DFT results

At the r2SCAN level, FeTa₂S₆ in Cm shows a Kurtz–Perry effective second-harmonic generation coefficient d_KP of 52.9 pm/V, a max. d_SHG (all polarizations parallel) of 76.6 pm/V and a Miller's delta of 0.043 pm/V.